First-principles data

compound	system	theory	remark	shortest Cu–Cu bond [Å]	largest bond length d(Cu–Cu) [Å]	Cu–C bond length to the adsorbate [Å]
bare Cu(111)	surface Cu atom (bonded to 9 Cu, and to C of the adsorbate; 0.1 Å above the adsorbate-free surface's top heavy atom; one of 3 alike) beside reacted tricarbonyl(1,3-cyclohexadiene)ruthenium (split into C8H8O2Ru (on Cu) and CO (on Cu)), coverage 1.14 per nm²	r2SCAN+rVV10	other products may be lower	2.50	2.56	2.02